Computed values

WRu₃ (No. 194) / r2SCAN (remark: metallic, and in good metals electrons carry most of the heat) / κel at room temperature from the Wiedemann–Franz relation 26 W/(m·K) / B/G ratio 1.93 / longitudinal sound velocity vL 6.27 km s⁻¹ / transverse wave speed cT 3.47 km s⁻¹ / Debye-averaged speed of sound 3.86 km s⁻¹ / Debye temperature (ΘD) 477 K / κph,min 1.3 W/(m·K)
ScBi (No. 194) / r2SCAN+rVV10 (remark: metallic, and in good metals electrons carry most of the heat) / r²SCAN Wiedemann-Franz electronic thermal conductivity κel at room temperature 31 W/(m·K) / B/G ratio 1.66 / longitudinal sound velocity vL 3.91 km s⁻¹ / transverse wave speed cT 2.26 km s⁻¹ / Debye-averaged speed of sound 2.51 km s⁻¹ / Debye temperature (ΘD) 248 K / κph,min 0.52 W/(m·K)
C15 CaPd₂ / r2SCAN (remark: metallic, and in good metals electrons carry most of the heat) / κel at room temperature from the Wiedemann–Franz relation 36 W/(m·K) / B/G ratio 2.64 / longitudinal sound velocity vL 4.60 km s⁻¹ / transverse wave speed cT 2.31 km s⁻¹ / Debye-averaged speed of sound 2.59 km s⁻¹ / Debye temperature (ΘD) 290 K / κph,min 0.73 W/(m·K)
WAlB (No. 63) / r2SCAN (remark: metallic, and in good metals electrons carry most of the heat) / κel at room temperature from the Wiedemann–Franz relation 37 W/(m·K) / B/G ratio 1.53 / longitudinal sound velocity vL 6.57 km s⁻¹ / transverse wave speed cT 3.88 km s⁻¹ / Debye-averaged speed of sound 4.30 km s⁻¹ / Debye temperature (ΘD) 567 K / κph,min 1.6 W/(m·K)
Sr₃Al (No. 123) / r2SCAN (remark: metallic, and in good metals electrons carry most of the heat) / κel at room temperature from the Wiedemann–Franz relation 23 W/(m·K) / B/G ratio 1.53 / longitudinal sound velocity vL 3.47 km s⁻¹ / transverse wave speed cT 2.05 km s⁻¹ / Debye-averaged speed of sound 2.27 km s⁻¹ / Debye temperature (ΘD) 193 K / κph,min 0.34 W/(m·K)
PdPt₂Sn₄ (No. 166) / r2SCAN (remark: metallic, and in good metals electrons carry most of the heat) / κel at room temperature from the Wiedemann–Franz relation 63 W/(m·K) / B/G ratio 3.03 / longitudinal sound velocity vL 3.95 km s⁻¹ / transverse wave speed cT 1.89 km s⁻¹ / Debye-averaged speed of sound 2.13 km s⁻¹ / Debye temperature (ΘD) 229 K / κph,min 0.56 W/(m·K)
BaSr2Al2Sn2 (Immm) / r2SCAN (remark: metallic, and in good metals electrons carry most of the heat) / κel at room temperature from the Wiedemann–Franz relation 9.0 W/(m·K) / B/G ratio 1.35 / longitudinal sound velocity vL 4.20 km s⁻¹ / transverse wave speed cT 2.56 km s⁻¹ / Debye-averaged speed of sound 2.83 km s⁻¹ / Debye temperature (ΘD) 262 K / κph,min 0.50 W/(m·K)
HfNbSi₂As₂ (No. 99) / r2SCAN (remark: metallic, and in good metals electrons carry most of the heat) / κel at room temperature from the Wiedemann–Franz relation 31 W/(m·K) / B/G ratio 1.52 / longitudinal sound velocity vL 5.91 km s⁻¹ / transverse wave speed cT 3.50 km s⁻¹ / Debye-averaged speed of sound 3.87 km s⁻¹ / Debye temperature (ΘD) 450 K / κph,min 1.1 W/(m·K)
ScTiCu₄ZnAl (No. 123) / r2SCAN (remark: metallic, and in good metals electrons carry most of the heat) / κel at room temperature from the Wiedemann–Franz relation 39 W/(m·K) / B/G ratio 2.18 / longitudinal sound velocity vL 5.61 km s⁻¹ / transverse wave speed cT 2.99 km s⁻¹ / Debye-averaged speed of sound 3.34 km s⁻¹ / Debye temperature (ΘD) 414 K / κph,min 1.1 W/(m·K)
ordered Hf₀.₇₅Zr₀.₂₅N (No. 221) / r2SCAN (remark: metallic, and in good metals electrons carry most of the heat) / κel at room temperature from the Wiedemann–Franz relation 49 W/(m·K) / B/G ratio 1.69 / longitudinal sound velocity vL 6.41 km s⁻¹ / transverse wave speed cT 3.69 km s⁻¹ / Debye-averaged speed of sound 4.09 km s⁻¹ / Debye temperature (ΘD) 537 K / κph,min 1.5 W/(m·K)
HfTiZnIn (No. 99) / r2SCAN (remark: metallic, and in good metals electrons carry most of the heat) / κel at room temperature from the Wiedemann–Franz relation 15 W/(m·K) / B/G ratio 1.78 / longitudinal sound velocity vL 4.52 km s⁻¹ / transverse wave speed cT 2.56 km s⁻¹ / Debye-averaged speed of sound 2.85 km s⁻¹ / Debye temperature (ΘD) 321 K / κph,min 0.77 W/(m·K)
MgZr₂N (No. 160) / r2SCAN (remark: metallic, and in good metals electrons carry most of the heat) / κel at room temperature from the Wiedemann–Franz relation 23 W/(m·K) / B/G ratio 1.69 / longitudinal sound velocity vL 6.07 km s⁻¹ / transverse wave speed cT 3.49 km s⁻¹ / Debye-averaged speed of sound 3.88 km s⁻¹ / Debye temperature (ΘD) 439 K / κph,min 1.1 W/(m·K)
LaAuZnGa₂ (No. 119) / r2SCAN (remark: metallic, and in good metals electrons carry most of the heat) / κel at room temperature from the Wiedemann–Franz relation 43 W/(m·K) / B/G ratio 2.14 / longitudinal sound velocity vL 4.07 km s⁻¹ / transverse wave speed cT 2.18 km s⁻¹ / Debye-averaged speed of sound 2.44 km s⁻¹ / Debye temperature (ΘD) 266 K / κph,min 0.63 W/(m·K)
Ca₂Rh₅B₄ (No. 69) / r2SCAN (remark: metallic, and in good metals electrons carry most of the heat) / κel at room temperature from the Wiedemann–Franz relation 17 W/(m·K) / B/G ratio 1.94 / longitudinal sound velocity vL 6.39 km s⁻¹ / transverse wave speed cT 3.54 km s⁻¹ / Debye-averaged speed of sound 3.94 km s⁻¹ / Debye temperature (ΘD) 491 K / κph,min 1.3 W/(m·K)
Ni2PdAl3 (P4/mmm) / r2SCAN (remark: metallic, and in good metals electrons carry most of the heat) / carrier thermal conductivity LσT at room temperature calculated with PBEsol 97 W/(m·K) / B/G ratio 2.36 / longitudinal sound velocity vL 6.39 km s⁻¹ / transverse wave speed cT 3.33 km s⁻¹ / Debye-averaged speed of sound 3.72 km s⁻¹ / Debye temperature (ΘD) 477 K / κph,min 1.3 W/(m·K)
SrNiCuZn (No. 160) / r2SCAN (remark: metallic, and in good metals electrons carry most of the heat) / κel at room temperature from the Wiedemann–Franz relation 62 W/(m·K) / B/G ratio 2.28 / longitudinal sound velocity vL 4.17 km s⁻¹ / transverse wave speed cT 2.19 km s⁻¹ / Debye-averaged speed of sound 2.45 km s⁻¹ / Debye temperature (ΘD) 269 K / κph,min 0.65 W/(m·K)
ErCo₂B₂ (No. 139) / r2SCAN (remark: metallic, and in good metals electrons carry most of the heat) / κel at room temperature from the Wiedemann–Franz relation 59 W/(m·K) / B/G ratio 1.30 / longitudinal sound velocity vL 5.96 km s⁻¹ / transverse wave speed cT 3.67 km s⁻¹ / Debye-averaged speed of sound 4.05 km s⁻¹ / Debye temperature (ΘD) 536 K / κph,min 1.5 W/(m·K)
Y₄AsP₂S (No. 10) / r2SCAN (remark: metallic, and in good metals electrons carry most of the heat) / κel at room temperature from the Wiedemann–Franz relation 45 W/(m·K) / B/G ratio 1.43 / longitudinal sound velocity vL 6.06 km s⁻¹ / transverse wave speed cT 3.65 km s⁻¹ / Debye-averaged speed of sound 4.03 km s⁻¹ / Debye temperature (ΘD) 423 K / κph,min 0.92 W/(m·K)
L10 MnAl / r2SCAN (remark: metallic, and in good metals electrons carry most of the heat) / carrier thermal conductivity LσT at room temperature calculated with PBEsol 52 W/(m·K) / B/G ratio 1.17 / longitudinal sound velocity vL 6.50 km s⁻¹ / transverse wave speed cT 4.11 km s⁻¹ / Debye-averaged speed of sound 4.52 km s⁻¹ / Debye temperature (ΘD) 560 K / κph,min 1.4 W/(m·K)
Ti₃Ir₂Ga₃ (No. 189) / r2SCAN (remark: metallic, and in good metals electrons carry most of the heat) / κel at room temperature from the Wiedemann–Franz relation 8.6 W/(m·K) / B/G ratio 2.13 / longitudinal sound velocity vL 5.22 km s⁻¹ / transverse wave speed cT 2.80 km s⁻¹ / Debye-averaged speed of sound 3.13 km s⁻¹ / Debye temperature (ΘD) 372 K / κph,min 0.96 W/(m·K)
ordered Ta₀.₅Nb₀.₅C (No. 123) / r2SCAN (remark: metallic, and in good metals electrons carry most of the heat) / κel at room temperature from the Wiedemann–Franz relation 34 W/(m·K) / B/G ratio 1.46 / longitudinal sound velocity vL 7.52 km s⁻¹ / transverse wave speed cT 4.50 km s⁻¹ / Debye-averaged speed of sound 4.98 km s⁻¹ / Debye temperature (ΘD) 663 K / κph,min 1.8 W/(m·K)
BaAgZn₂ (No. 166) / r2SCAN (remark: metallic, and in good metals electrons carry most of the heat) / κel at room temperature from the Wiedemann–Franz relation 17 W/(m·K) / B/G ratio 3.89 / longitudinal sound velocity vL 3.09 km s⁻¹ / transverse wave speed cT 1.35 km s⁻¹ / Debye-averaged speed of sound 1.53 km s⁻¹ / Debye temperature (ΘD) 154 K / κph,min 0.37 W/(m·K)
pyrite-type SiP₂ / r2SCAN (remark: metallic, and in good metals electrons carry most of the heat) / κel at room temperature from the Wiedemann–Franz relation 34 W/(m·K) / B/G ratio 1.35 / longitudinal sound velocity vL 8.65 km s⁻¹ / transverse wave speed cT 5.29 km s⁻¹ / Debye-averaged speed of sound 5.84 km s⁻¹ / Debye temperature (ΘD) 695 K / κph,min 1.7 W/(m·K)
Sc₂ZnAl₃ (No. 194) / r2SCAN (remark: metallic, and in good metals electrons carry most of the heat) / κel at room temperature from the Wiedemann–Franz relation 23 W/(m·K) / B/G ratio 1.35 / longitudinal sound velocity vL 7.03 km s⁻¹ / transverse wave speed cT 4.29 km s⁻¹ / Debye-averaged speed of sound 4.74 km s⁻¹ / Debye temperature (ΘD) 542 K / κph,min 1.3 W/(m·K)